We ran detailed balance with unit sticking on RPBE//rev-vdW-DF2 on CO(ads) on Si-terminated MoSi2(112), tetragonal phase (remark: the same calculation in rev-vdW-DF2 missed its lab check on binding energies) and found that its desorption rate constant at 200 °C, log10(k/s⁻¹) is 13.3, its desorption rate constant at 300 °C, log10(k/s⁻¹) is 13.7 and its desorption rate constant at 400 °C, log10(k/s⁻¹) is 14.0.